Ge3 Zr5 (space group #193) was studied in HISS, where its density of states N(E) averaged over approximately E$_{F}$ ± 0.4 eV equals 0.367 states/eV per atom.
Within DFT (PBEsol), LaYAl2 (space group P4/mmm) is found to have a density of states N(E) averaged over approximately E$_{F}$ ± 0.4 eV of 0.504 states/eV per atom.
N2 Sc3 (space group #164) was studied in optB88-vdW, where its density of states N(E) averaged over approximately E$_{F}$ ± 0.4 eV equals 0.376 states/eV per atom.
Within HSEsol, a neutral Pt vacancy defect (Vac$_{Pt}$) (9-fold site) in Ge1 Pt2 Si2 (space group #2) (calculated in a cell of 30 atoms) is found to have a density of states N(E) averaged over approximately E$_{F}$ ± 0.4 eV of 0.277 states/eV per atom.
Within r2SCAN+SOC, Ga substituting for Sn (site 1 of 2) in Pd12CuSn3 (space group P4/mmm) (1 in 6) is found to have a density of states N(E) averaged over approximately E$_{F}$ ± 0.4 eV of 0.690 states/eV per atom.
Within DFT (PBEsol), Y2CuAl3 (space group P3m1) is found to have a density of states N(E) averaged over approximately E$_{F}$ ± 0.4 eV of 0.525 states/eV per atom.
A neutral Se-on-Cu antisite (Se$_{Cu}$) in Cu1 Mn2 Se4 (space group #227) (calculated in a cell of 28 atoms) was studied in DFT (PBEsol), where its density of states N(E) averaged over approximately E$_{F}$ ± 0.4 eV equals 0.633 states/eV per atom, its spin polarization near E$_{F}$ equals -39.75 %, its net μ$_{spin}$ per cell equals 19.65 Bohr magnetons and its largest local magnetic moment (spin contribution) equals 2.572 Bohr magnetons.
Ca1 Ni1 Sb2 (space group #129) was studied in BLYP, where its density of states N(E) averaged over approximately E$_{F}$ ± 0.4 eV equals 0.572 states/eV per atom.
A neutral O interstitial in Y6As5Bi (space group C2/m) (36-atom cell) was studied in DFT (LDA), where its density of states N(E) averaged over approximately E$_{F}$ ± 0.4 eV equals 0.140 states/eV per atom.
Within MGGAC, HfZr2Se2Te4 (space group P1) is found to have a density of states N(E) averaged over approximately E$_{F}$ ± 0.4 eV of 0.136 states/eV per atom.
Within r2SCAN+SOC, a neutral Ga vacancy (6-fold site) in Y3Cu2Ga7 (space group R-3m) (48-atom cell) is found to have a density of states N(E) averaged over approximately E$_{F}$ ± 0.4 eV of 0.365 states/eV per atom.
Within r2SCAN+SOC, Ta at the Mg position (Ta$_{Mg}$) in AlB2-type magnesium diboride (space group #191) (on 1 of 18 sublattice sites) is found to have a density of states N(E) averaged over approximately E$_{F}$ ± 0.4 eV of 0.198 states/eV per atom.